Computed values

We ran HSE06 on interstitial O in α-quartz SiO2 [P3221] (net spin 0 μB at charge 0 and 1 μB at charge -1) (remark: a lower electronic state was found; from an extrapolated curve; such barriers missed their lab check, and real ones can be far lower) and found that its classical capture barrier from the configuration-coordinate curves (electron capture at charge 0) is 0.28 eV, its Marcus capture barrier (electron capture at charge 0) is 0.08 eV and its Marcus capture barrier (hole capture at charge -1) is 0.03 eV.

When the reaction O-H* + MoO2Cl2 → O-MoO2Cl* + HCl (first ligand exchange) on a-InGaZnO4 with 6.9 OH/nm² (1.16 nm² supercell) is calculated with RPBE//r2SCAN+rVV10 (remark: not checked against measurements; one patch of a glass that a learned potential made), the adsorption energy before reaction (negative if bound) is -0.12 eV, the reaction energy (from the separated reactants to the separated products) is 0.25 eV, the reaction energy (from the separated reactants to the adsorbed products, before desorption) is 0.22 eV and the desorption energy of the gaseous product is 0.04 eV.